First-principles data

1. AlH(CH3)2 adsorbed on Al-terminated RuAl(100) precovered with 1.9 chd per nm², 1.61 nm² cell, chd: 1,3-cyclohexadiene: RPBE//rev-vdW-DF2 (remark: the same calculation in rev-vdW-DF2 missed its lab check on clean surfaces; the clean surface's cell may differ in width) weakening of adsorption relative to the clean surface (positive if weaker) 0.26 eV